Simulation summary

compound & case & method & remark & Hf 4f7/2 BE shift from the substrate signal [eV] & initial-state contribution to the Hf 4f7/2 core-level shift relative to the substrate peak [eV] & ΔBE_final(Hf 4f7/2) vs. substrate peak [eV] \\
\hline
fluorinated monoclinic HfO$_{2}$(001) surface with 7.6 bridging F atoms per nm² & surface Hf atom (bonded to 4 O and 2 F, and to O of the adsorbate; 1.0 Å below the adsorbate-free surface's top heavy atom) beside intact adsorbed MeOH, coverage 0.95 per nm² & r²SCAN ΔSCF on r²SCAN+rVV10 geometries & its lab check passed, but had no case like this; one of several forms of this termination; the surface is metastable, as it has a lower form; less sure for a transition metal in a compound & 0.15 & -0.17 & 0.32 \\